Calculated properties

compound & system & method & DOS within ~0.2 eV of E_F [states/eV per atom] \\
\hline
NbH & (001) slab, thickness ≈ 8 Å, Br substituted for the outermost H & optB88-vdW & 1.062 \\